Calculated properties

| Formula | Symmetry | Method | Result |
|---|---|---|---|
| rhombohedral Ca3MoO6 | R-3 | r2SCAN | electron density of states mass 5.0 m_e; effective density of conduction states at 300 K 2.8e+20 per cm³; distance to the next conduction band 0.08 eV; hole mass 5.3 m_e; hole density of states mass 15 m_e; effective density of valence states at 300 K 1.4e+21 per cm³ |
| trigonal BiNiIO6 | P-31c | HSE06 | calculated band gap 2.99 eV |
| monoclinic PbMo3O6(PO4)2 | P21/m | r2SCAN+U | mean Bader basin volume (Pb) 21.4 Å³; mean Bader basin volume (Mo) 9.9 Å³; mean Bader basin volume (P) 2.7 Å³; mean Bader basin volume (O) 15.0 Å³ |
| cubic Nb6SnSb | Pm-3 | r2SCAN | states at Fermi level with spin-orbit coupling 1.11 per eV per atom |
| monoclinic MgZn3Ga | P21/m | r2SCAN | interband ε2 (0.5 eV) 72; interband ε2 (0.75 eV) 82; interband ε2 (1 eV) 69; interband ε2 (1.25 eV) 67; interband ε2 (1.5 eV) 59; interband ε2 (2 eV) 43 |
| tetragonal AgHg2InS4 | I-42m | HSE06 | calculated band gap 0.88 eV |
| orthorhombic RbSiH5 | Ima2 | r2SCAN | mean Bader charge (Rb) 0.85 e; mean Bader charge (Si) 2.73 e; mean Bader charge (H) -0.71 e |
| tetragonal V2Co9Zn | P4/mmm | r2SCAN | permittivity at 633 nm (ε1) -9.5; permittivity at 633 nm (ε2) 41 |
| monoclinic YbAu2In4 | P21/m | r2SCAN | states at Fermi level with spin-orbit coupling 0.73 per eV per atom |
| rhombohedral Mg2TeSe | R-3m | r2SCAN | field gradient Vzz (Se) -4.66 ×10²¹ V/m²; field gradient's asymmetry (Se) 0.00 |
| monoclinic NaPdO(AsO4) | C2/c | r2SCAN | resistivity times mean free path along worst axis 109 ×10⁻¹⁶ Ω m²; spin polarisation of current 75 % |
| monoclinic BaF3 | P21/m | r2SCAN | elastic constant (C46) -1.5 GPa |